Computed values

| compound | space group | system | method | remark | result |
|---|---|---|---|---|---|
| hydrogen interstitial near the heterointerface of an amorphous ZrO$_{2}$ film on amorphous Al$_{2}$O$_{3}$ | - | 2.7 Å from interface 1 in a-Al$_{2}$O$_{3}$, bonded to 1 O for q = +1 and to 1 Al for q = -1 | HSE06 hybrid DFT | one site in one model; one charge is only metastable; this method missed its lab check; includes rebonding | vertical CTL (0 → +1) referenced to the VBM of a-ZrO$_{2}$ 0.11 eV; E$_{rel}$ (q: 0 → +1, after the vertical transition) 5.77 eV; ΔQ (+1/0) 5.7 amu^½ Å |
| H atom adsorbed on bare In$_{0.5}$Ga$_{0.5}$As(110) | - | surface concentration 0.69E14 cm-2 | rev-vdW-DF2//r2SCAN+rVV10 | the same calculation in r2SCAN+rVV10 missed its lab check; the alloy is an ordered stand-in | adsorbate binding energy E$_{b}$ (more negative = stronger binding) -1.95 eV; energy of adsorption from half an isolated H$_{2}$ molecule 0.48 eV |
| InGaZnO4 | P2/m | vacancy of O, with its cations ordered, in its lowest form at each charge | HSE06 hybrid DFT | not checked against measurements | min eig(P$_{ij}$), elastic dipole tensor, q = +2, E$_{F}$ − E$_{VBM}$ = 0 (positive for expansion) 0.8 eV; intermediate principal component of the defect elastic dipole in charge state +2, Fermi energy at the valence-band maximum, positive for a defect that expands the host 6.6 eV; most positive principal value of the elastic dipole tensor for charge state +2, Fermi level pinned at the VBM (positive for an expansive defect) 14.9 eV |
| SiH$_{2}$Br* → SiH$_{2}$* + Br* on Mo(321) | - | - | harmonic transition-state theory on RPBE//rev-vdW-DF2 | - | log10 of the forward rate coefficient in s⁻¹ at 200 °C 9.8; log10 of the forward rate coefficient in s⁻¹ at 300 °C 10.3; log10 of the forward rate coefficient in s⁻¹ at 400 °C 10.6; log10 of the reverse rate coefficient in s⁻¹ per surface site at 300 °C, for unit coverages of the reacting species -2.7 |
| elementary step CH$_{3}$CH$_{2}$I* → CH$_{2}$CH$_{2}$I* + H* on EtCp-covered Ru(0001) (1.9 EtCp nm⁻²) | - | cell cross-section 1.59 nm^2 | harmonic transition-state theory on optB88-vdW//rev-vdW-DF2 | the same calculation in rev-vdW-DF2 missed its lab check on clean surfaces' barriers; the saddle is mainly another motion than the bond's breaking; may be too fast, as any rise to the separated fragments isn't counted; a reactant or product has no intact minimum; further bonds break past the saddle | log10 of the forward rate coefficient in s⁻¹ at 200 °C 12.8; log10 of the forward rate coefficient in s⁻¹ at 300 °C 12.9; log10 of the forward rate coefficient in s⁻¹ at 400 °C 12.9 |
| bare Ti(0001) | - | etch step CH3F(g) → CH3 (on 3 Ti) + F (on 3 Ti) (CH3F breaking its C-F bond), 1.19 nm² cell | transition-state theory on rev-vdW-DF2//r2SCAN+rVV10 | not checked against measurements; its electronic state is in doubt; r2SCAN+rVV10's magnetism here may be an artefact | lg(r/s⁻¹) per free surface site at 600 °C, starting from the gas at a pressure of 1 Torr 4.7; log10(k/s⁻¹) from the adsorbed state at 25 °C 9.6; log10(k/s⁻¹) from the adsorbed state at 250 °C 11.1; log10(k/s⁻¹) from the adsorbed state at 600 °C 11.9 |
| hydroxylated monoclinic ZrO$_{2}$ ($\bar{1}$11) surface with a bridging OH density of 4.5 nm⁻² | - | reaction O-H* + Mo(C6H6)2 → O-Mo(C6H6)(C6H6·H)*, simulation cell cross-section 1.33 nm² | optB88-vdW//r2SCAN+rVV10 | r2SCAN+rVV10 missed its lab check on barriers; a lower path may exist; from a constrained structure, not a true saddle | E$_{a}$ from the adsorbed state 2.66 eV |
| gas-phase reaction cyclo[CH(SiH3)CHCHCHCH] → Cp + SiH3 | - | - | RPBE//PBE0-D3(BJ) | - | ΔH$_{r}$(T = 298 K) 248.8 kJ mol⁻¹ |
| Al | Fm-3m | P on Al's site at the 1/2⟨110⟩ edge dislocation, Burgers vector 1/2⟨110⟩, line along ⟨112⟩, glide plane (111), one defect per 9.8 Å of line | DFT (PBEsol) | - | d$_{NN}$(P) at the dislocation core 2.42 Å; Löwdin atomic charge of P at the dislocation core -0.12 e; distance from the dislocation core center to the most stable site 1.9 Å; Voronoi excess volume of its most favourable core site before segregation 7.5 % |
| gaseous SiH2(thf) | - | name: dihydrido(tetrahydrofuran)silicon | binary-encounter-Bethe (BEB) theory on Hartree-Fock orbitals with an ωB97M-V threshold | not checked against measurements | electron-impact total ionization cross section (TICS) at 50 eV 15.0 Å²; electron-impact total ionization cross section (TICS) at 70 eV 15.6 Å²; electron-impact total ionization cross section (TICS) at 100 eV 15.0 Å²; electron-impact total ionization cross section (TICS) at 200 eV 11.8 Å²; electron-impact total ionization cross section (TICS) at 500 eV 6.83 Å²; electron-impact total ionization cross section (TICS) at 1000 eV 4.13 Å² |
| gas-phase reaction AlMe2Cl(NH2Me) → AlMe2Cl + MeNH2 | - | - | a collision-limit estimate on CCSD(T)//PBE0-D3(BJ) | not checked against measurements | common logarithm of an upper bound on the high-pressure-limit rate constant in s⁻¹ at 200 °C 4.1; common logarithm of an upper bound on the high-pressure-limit rate constant in s⁻¹ at 300 °C 6.6; common logarithm of an upper bound on the high-pressure-limit rate constant in s⁻¹ at 400 °C 8.3 |
| an extra Au atom in amorphous Ta50N32O18 | - | relaxed from the largest voids, mean over sites | RPBE on r2SCAN geometries | not checked against measurements; a learned potential made the glass | solution energy relative to bulk Au 1.19 eV |
| dried amorphous SiO2, with strained, exposed Si and 1.4 free OH per nm² | - | surface Si atom (bonded to 3 O, and to O of the adsorbate; 1.5 Å below the adsorbate-free surface's top heavy atom) beside reacted BuPO3H2 (split into C4H10O3P (on Si) and H (on O)), coverage 0.69 per nm² | PBEsol ΔSCF on r2SCAN+rVV10 geometries | its lab check passed, but had no case like this; one small patch, and a learned potential made the glass; the surface is metastable, as it has a lower form; other products may be lower | Si 2p3/2 core-electron binding energy (CEBE) from the adsorbate-free substrate's vacuum level on a scale anchored to one measured line 108.90 eV; Si 2p3/2 binding energy shift relative to the substrate peak 0.33 eV |
| Si-for-Hf substitution at the (110)-plane 180° ferroelectric domain wall in o-phase (Pca2_1) Hf$_{0.5}$Zr$_{0.5}$O$_{2}$ | - | with the tetragonal pattern reversed and the polar layers in register, cations ordered in planes that alternate along c, charge 0, defect at (0.5, 0.5, 0) of the non-polar parent's cell, one defect per 74 Å² of wall | PBEsol on r2SCAN+rVV10 geometries | not checked against measurements | binding energy of the defect to the domain wall, positive for attraction 0.280 eV; absolute difference in defect energy between the two domains 0.000 eV |
| Rh | Fm$\bar{3}$m, cubic | step edge parallel to [011] between (100) terraces, 1 ML high, unreconstructed | r2SCAN+rVV10 on rescaled PBEsol geometries | this method missed its lab check | E$_{step}$ per unit length (extrapolated to L → ∞ from terrace widths L = 4.0–14.7 Å) 79.5 meV/Å |
| Mo_Cu substitutional defect in amorphous Cu$_{50}$Zr$_{50}$ | - | site-averaged | PBEsol on r2SCAN geometries | not checked against measurements; a learned potential made the glass; some hops end in hardly any well; only 2 sites gave a value; sites were chosen for an easy hop of the host's atom | vacancy exchange barrier with a neighboring Cu vacancy 0.88 eV |